Computed values

- step in which adsorbed MoCl4 and adsorbed SiCl3 react to give adsorbed MoCl3 and adsorbed SiCl4 on Si-terminated Mo5Si3(110): harmonic transition-state theory on RPBE//rev-vdW-DF2 (remark: a bond is so stretched that an adsorbate may be little more than its pieces; close to its periodic image, so may depend on the cell's size; the barrier may be far too high, as the path may not begin at the reactant's lowest pose; the path's real top is probably higher; only an estimate, as no saddle converged) log10 of the forward rate constant in s⁻¹ (200 °C, per site at unit coverages) -10.0, log10 of the forward rate constant in s⁻¹ (300 °C, per site at unit coverages) -6.0, log10 of the forward rate constant in s⁻¹ (400 °C, per site at unit coverages) -3.2